Within r2SCAN with HSE06 band edges, Rh on Al's site in alpha-Al2O3 (R-3c) (remark: less sure for a partly filled d or f shell; an unsure finite-size correction; the host's gap may be too narrow) is found to have a transition level above valence band (-2/-4) of 7.78 eV and a transition level below conduction band (-2/-4) of 0.33 eV.

a 5-layer stack of WSe2 in AbA BcB AbA BcB CbC stacking (anion positions in capital letters, lowest atomic plane first) was studied in HSE06 on r2SCAN+rVV10 geometries (remark: not checked against measurements), where its conduction band minimum relative to the vacuum above (at 0.53 of the way from Γ to K) equals -3.619 eV, its share of the conduction band minimum on layer 1 from the bottom equals 8 %, its share of the conduction band minimum on layer 2 from the bottom equals 20 %, its share of the conduction band minimum on layer 3 from the bottom equals 36 %, its share of the conduction band minimum on layer 4 from the bottom equals 25 % and its share of the conduction band minimum on layer 5 from the bottom equals 10 %.

Within r2SCAN+rVV10, the etch step (*Si)3CH + HF(g) → (*Si)2CH2 + *SiF (HF breaking the C-Si back bond) on 4H-SiC(000-1), with one H on each top C atom (0.98 nm² cell) (remark: on the hexagonally stacked one of this polytype's two terraces) is found to have a zero-point correction to the adsorption energy before reaction of 0.04 eV.

Within B2GP-PLYP-D3(BJ)//ωB97X-D3(BJ), the gas-phase dissociative electron attachment e⁻ + Cu(dmap) → Cu⁻ + dmap (dmap: 1-dimethylamino-2-propoxo) (remark: not checked against measurements) is found to have a thermochemical threshold energy at 0 K of 2.20 eV.